DFT results

formula  space group  theory  calculated E$_g$ [eV]  lab value
Ir1 Sn2  Fm$\bar{3}$m  MS2  0.00  band gap 0 eV (a metal, no gap)